Calculated properties

TASK gives the CuAgMg (100) surface (space group P4/nmm, No. 129) (slab thickness = 7.6 Å) a work function of 3.49 eV.
DFT-LDA predicts that Ru substituting for Ti in L12 TiAl3 (space group Pm-3m) (25% Ru) has a near-Fermi-level density of states (DOS, window half-width ≈ 0.4 eV) of 0.529 states/eV per atom.
DFT (PBEsol) gives Sn₂Cu₂Sr (space group P1̄, No. 2) a near-Fermi-level density of states (DOS, window half-width ≈ 0.4 eV) of 0.380 states/eV per atom.
TM gives a neutral lithium interstitial defect (Liᵢ) in Si₆C₅Ge (space group P4̄m2, No. 115) (48-atom cell, chemical potentials of the pure elements) (remark: doubtful: it includes the strain energy of another functional's geometry) a formation energy E_f of -0.27 eV.